Simulation summary

[DFT (r2SCAN)] Sc-Co-Ni compound Sc2CoNi (space group Amm2): net spin moment = 0.0 Bohr magnetons per atom